According to MACE-MPA-0 (machine-learned potential), ordered Zr0.25Hf0.75N (Cmmm) has a polycrystalline shear modulus in the Voigt-Reuss-Hill approximation of 129.2 GPa, a Young's modulus (Voigt–Reuss–Hill average) of 334.8 GPa, a polycrystalline Poisson's ratio ν (Hill average) of 0.295, an aggregate compressional wave velocity VP of 6.083 km/s, a transverse elastic wave velocity in the polycrystal of 3.280 km/s and a Debye temperature from elastic constants of 478.9 K.
At the PET-OMat-S (machine-learned potential) level, FeGeSm (P4/nmm) shows a polycrystalline shear modulus in the Voigt-Reuss-Hill approximation of 35.88 GPa, a Young's modulus (Voigt–Reuss–Hill average) of 93.03 GPa, a C11 of 154.2 GPa, a C12 of 42.50 GPa, a C13 of 59.36 GPa and a C33 of 80.64 GPa.
According to PET-MAD-S 1.6 (machine-learned potential), Ag3Cu5 (Cm) has a polycrystalline shear modulus in the Voigt-Reuss-Hill approximation of 45.33 GPa, a Young's modulus (Voigt–Reuss–Hill average) of 120.4 GPa, a polycrystalline Poisson's ratio ν (Hill average) of 0.328, an aggregate compressional wave velocity VP of 4.293 km/s, a transverse elastic wave velocity in the polycrystal of 2.172 km/s and a Debye temperature from elastic constants of 301.8 K.
According to DFT-PBEsol, Cs2BaZn2Te4 (C2/m) has a polycrystalline shear modulus in the Voigt-Reuss-Hill approximation of 10.73 GPa, a Young's modulus (Voigt–Reuss–Hill average) of 26.55 GPa, a polycrystalline Poisson's ratio ν (Hill average) of 0.237, an aggregate compressional wave velocity VP of 2.474 km/s and a transverse elastic wave velocity in the polycrystal of 1.452 km/s.
According to SevenNet-0+D3(BJ) (machine-learned potential), Ba5BiO2P (Cm) has a polycrystalline shear modulus in the Voigt-Reuss-Hill approximation of 15.83 GPa, a Young's modulus (Voigt–Reuss–Hill average) of 41.14 GPa, a polycrystalline Poisson's ratio ν (Hill average) of 0.299, an aggregate compressional wave velocity VP of 3.195 km/s, a transverse elastic wave velocity in the polycrystal of 1.710 km/s and a Debye temperature from elastic constants of 177.9 K.
At the PET-OMat-S+D3(BJ) (machine-learned potential) level, BaCdNaSb (F-43m) shows a polycrystalline shear modulus in the Voigt-Reuss-Hill approximation of 10.87 GPa, a Young's modulus (Voigt–Reuss–Hill average) of 28.66 GPa, a C11 of 41.60 GPa, a C12 of 18.52 GPa, a C44 of 10.45 GPa and a polycrystalline Poisson's ratio ν (Hill average) of 0.318.
At the SevenNet-0 (machine-learned potential) level, Hf3NbO8 (Cmmm) shows a polycrystalline shear modulus in the Voigt-Reuss-Hill approximation of 97.52 GPa, a Young's modulus (Voigt–Reuss–Hill average) of 256.2 GPa, a polycrystalline Poisson's ratio ν (Hill average) of 0.314, an aggregate compressional wave velocity VP of 6.105 km/s, a transverse elastic wave velocity in the polycrystal of 3.182 km/s and a Debye temperature from elastic constants of 478.6 K.
At the MACE-MPA-0 (machine-learned potential) level, Ni5Si2 (C2/c) shows a polycrystalline shear modulus in the Voigt-Reuss-Hill approximation of 32.06 GPa, a Young's modulus (Voigt–Reuss–Hill average) of 91.00 GPa, a polycrystalline Poisson's ratio ν (Hill average) of 0.419, an aggregate compressional wave velocity VP of 5.554 km/s, a transverse elastic wave velocity in the polycrystal of 2.072 km/s and a Debye temperature from elastic constants of 313.8 K.
According to SevenNet-l3i5 (machine-learned potential), AsNa2O4Tl (I-42m) has a polycrystalline shear modulus in the Voigt-Reuss-Hill approximation of 14.92 GPa, a Young's modulus (Voigt–Reuss–Hill average) of 39.98 GPa, a C11 of 82.63 GPa, a C12 of 31.57 GPa, a C13 of 35.80 GPa and a C33 of 37.88 GPa.
At the MACE-MPA-0 (machine-learned potential) level, RhYZn4 (F-43m) shows a polycrystalline shear modulus in the Voigt-Reuss-Hill approximation of 65.54 GPa, a Young's modulus (Voigt–Reuss–Hill average) of 168.4 GPa, a C11 of 204.5 GPa, a C12 of 93.29 GPa, a C44 of 73.17 GPa and a polycrystalline Poisson's ratio ν (Hill average) of 0.285.
At the MACE-MPA-0 (machine-learned potential) level, AlCo6Sn5 (Cmmm) shows a polycrystalline shear modulus in the Voigt-Reuss-Hill approximation of 32.34 GPa, a Young's modulus (Voigt–Reuss–Hill average) of 89.44 GPa, a polycrystalline Poisson's ratio ν (Hill average) of 0.383, an aggregate compressional wave velocity VP of 4.299 km/s, a transverse elastic wave velocity in the polycrystal of 1.871 km/s and a Debye temperature from elastic constants of 257.5 K.
At the PET-OMat-S (machine-learned potential) level, Al2InNP2 (P3m1) shows a polycrystalline shear modulus in the Voigt-Reuss-Hill approximation of 30.77 GPa, a Young's modulus (Voigt–Reuss–Hill average) of 82.22 GPa, a C11 of 109.6 GPa, a C12 of 66.10 GPa, a C13 of 54.66 GPa and a C33 of 198.1 GPa.
According to PET-OMAD-S+D3(BJ) (machine-learned potential), NbSCl2 (C2) has a polycrystalline shear modulus in the Voigt-Reuss-Hill approximation of 24.64 GPa, a Young's modulus (Voigt–Reuss–Hill average) of 59.83 GPa and a polycrystalline Poisson's ratio ν (Hill average) of 0.214.
According to DFT-r2SCAN, Au4FeV (Cmmm) (remark: doubtful) has a polycrystalline shear modulus in the Voigt-Reuss-Hill approximation of 23.77 GPa, a Young's modulus (Voigt–Reuss–Hill average) of 67.38 GPa, a max. Γ phonon freq. (computed cell) of 234.1 1/cm, a polycrystalline Poisson's ratio ν (Hill average) of 0.417, an aggregate compressional wave velocity VP of 3.337 km/s and a transverse elastic wave velocity in the polycrystal of 1.256 km/s.
According to DFT-PBEsol, O6PbPdPt2 (Cmmm) has a polycrystalline shear modulus in the Voigt-Reuss-Hill approximation of 54.65 GPa, a Young's modulus (Voigt–Reuss–Hill average) of 149.9 GPa, a polycrystalline Poisson's ratio ν (Hill average) of 0.372, an aggregate compressional wave velocity VP of 4.993 km/s, a transverse elastic wave velocity in the polycrystal of 2.256 km/s and a Debye temperature from elastic constants of 327.5 K.
At the SevenNet-0 (machine-learned potential) level, Al4Ni2PtW (R3m) shows a polycrystalline shear modulus in the Voigt-Reuss-Hill approximation of 17.28 GPa, a Young's modulus (Voigt–Reuss–Hill average) of 49.96 GPa, a C11 of 192.0 GPa, a C12 of 139.5 GPa, a C13 of 122.2 GPa and a C33 of 228.6 GPa.
According to PET-OMat-S (machine-learned potential), L10 RhTi has a polycrystalline shear modulus in the Voigt-Reuss-Hill approximation of 53.61 GPa, a Young's modulus (Voigt–Reuss–Hill average) of 146.6 GPa, a C11 of 272.1 GPa, a C12 of 126.4 GPa, a C13 of 156.5 GPa and a C33 of 237.7 GPa.
At the r²SCAN+D3(BJ) level, carbon disulfide (P42/mnm) shows a polycrystalline shear modulus in the Voigt-Reuss-Hill approximation of 2.07 GPa, a Young's modulus (Voigt–Reuss–Hill average) of 5.49 GPa, a C11 of 5.98 GPa, a C12 of 4.80 GPa and a C13 of 4.82 GPa.
At the MACE-MPA-0 (machine-learned potential) level, InN2Zn7 (P4/mmm) shows a polycrystalline shear modulus in the Voigt-Reuss-Hill approximation of 8.74 GPa, a Young's modulus (Voigt–Reuss–Hill average) of 25.25 GPa, a C11 of 91.74 GPa, a C12 of 79.37 GPa, a C13 of 59.13 GPa and a C33 of 109.2 GPa.
At the PET-OMat-S (machine-learned potential) level, MnNiSb2 (P-3m1) (remark: not the ground state) shows a polycrystalline shear modulus in the Voigt-Reuss-Hill approximation of 40.66 GPa, a Young's modulus (Voigt–Reuss–Hill average) of 101.1 GPa, a C11 of 102.8 GPa, a C12 of 26.14 GPa, a C13 of 56.34 GPa and a C33 of 123.0 GPa.
According to PET-MAD-S 1.6 (machine-learned potential), F4HNa5 (C2/m) has a polycrystalline shear modulus in the Voigt-Reuss-Hill approximation of 31.54 GPa, a Young's modulus (Voigt–Reuss–Hill average) of 75.93 GPa, a polycrystalline Poisson's ratio ν (Hill average) of 0.204, an aggregate compressional wave velocity VP of 5.729 km/s, a transverse elastic wave velocity in the polycrystal of 3.495 km/s and a Debye temperature from elastic constants of 497.2 K.
At the SevenNet-l3i5 (machine-learned potential) level, AlCdPTe (R3m) shows a polycrystalline shear modulus in the Voigt-Reuss-Hill approximation of 21.08 GPa, a Young's modulus (Voigt–Reuss–Hill average) of 56.05 GPa, a C11 of 83.18 GPa, a C12 of 37.06 GPa, a C13 of 37.24 GPa and a C33 of 105.7 GPa.
According to PET-OMAD-S (machine-learned potential), In3Al3As4Sb2 (Cm) has a polycrystalline shear modulus in the Voigt-Reuss-Hill approximation of 25.59 GPa, a Young's modulus (Voigt–Reuss–Hill average) of 66.31 GPa, a polycrystalline Poisson's ratio ν (Hill average) of 0.295, a HV (empirical estimate) of 3.864 GPa, an aggregate compressional wave velocity VP of 4.249 km/s and a transverse elastic wave velocity in the polycrystal of 2.289 km/s.
At the PET-OMat-S+D3(BJ) (machine-learned potential) level, As3ScSe4Te2 (Cm) shows a polycrystalline shear modulus in the Voigt-Reuss-Hill approximation of 20.47 GPa, a Young's modulus (Voigt–Reuss–Hill average) of 51.13 GPa and a polycrystalline Poisson's ratio ν (Hill average) of 0.249.